gas-phase oxidative addition Ru(acac)2(CO) + CH3OH → RuH(CH3O)(acac)2(CO), acac: acetylacetonate by ωB97X-D3(BJ) (remark: a species has a lower, rearranged form) => partial charge on the product's ruthenium atom (Hirshfeld scheme) 0.56 e